First-principles data

When the (10-10) surface plane of L11 CoPt (3.8 Å film) is calculated with GGA-PBEsol, the nearest-neighbor distance averaged over all atoms is 2.473 Å, the slab thickness between the outermost nuclei is 2.903 Å and the separation of the closest pair of atoms is 2.336 Å. When C_N (next to 4 Al) in GaAl2N3 (P3m1) (1 in 12) is calculated with PBE+D3 (remark: doubtful: the moment doesn't fit the electron count, so bands are partly filled on this k-mesh), the cell spin magnetic moment is 0.830 μB and the maximum local spin moment is 0.430 μB. When ScAl5N6 (P31m) is calculated with GGA-PBE (remark: doubtful: the cell and its end members may not have kept one structure), the AlN–ScN mixing energy (P63mc endmembers as reference) is 54.63 meV per atom. When C_P in HfTiSbP (P6_3mc) (1 in 8) is calculated with r2SCAN+D3(BJ)-ATM+SOC, the DOS within ~0.4 eV of E_F is 0.373 states/eV per atom. When neutral V_Se in a sheet of ordered GaSe0.5S0.5 (36-atom cell, from the pure elements) is calculated with GGA-PBE, the E_f is 2.40 eV. We ran vdW-DF on B substituting for Si (site 5 of 5) in Ge3Si5 (P1) (1 in 20) (remark: doubtful: it includes the strain energy of another functional's geometry) and found that its substitutional energy is 0.79 eV. When the (100) surface plane of LaRhGe3 (I4mm) (4.5 Å film) is calculated with MACE-MPA-0 (machine-learned potential), the E_surf is 0.89 J m-2. We ran LDA on the (110) surface plane of Ni2MnFe (P4/mmm) (3.7 Å film) and found that its net magnetic moment μ is 2.04 Bohr magnetons per atom. We ran r²SCAN on the (100) surface plane of Hf2CSi (Pmn2_1) (8.0 Å film) and found that its electron work function is 4.04 eV. When a sheet of SnHfO3 (R-3) (2 layers) is calculated with HSE06@PBE, the electron affinity is 2.16 eV. We ran LDA on the (110) surface of HfTiN2 (P4/mmm) (4.3 Å film) and found that its nearest-neighbor distance averaged over all atoms is 2.084 Å, its slab thickness between the outermost nuclei is 2.269 Å and its separation of the closest pair of atoms is 2.066 Å. When Li substituting for Zn in MgZnF4 (Cmmm) (1 in 4) is calculated with GGA-PBE, the maximum local spin moment is 0.105 μB. When ZnCdV2O7 (C2) is calculated with GGA-PBEsol, the volume per atom is 12.9 Å³ per atom. When neutral Mg_Zn in ordered Mg0.5Zn0.5O (R-3m) (under +2.4% of biaxial strain in the (0001) plane ({111} on the underlying cubic axes), 28-atom cell, from the pure elements) is calculated with PBEsol+D3(BJ) (remark: doubtful: it includes the strain energy of another functional's geometry), the E_f is -2.94 eV. We ran vdW-DF2 on a 2D sheet of kawazulite (Bi2Te2Se) (3 layers) and found that its ionization potential (IP) is 5.51 eV. We ran GGA-PBEsol on neutral V_Nb (next to 4 C and 2 N) in Nb2CN (Pmm2) (32-atom cell) and found that its DOS within ~0.4 eV of E_F is 0.456 states/eV per atom.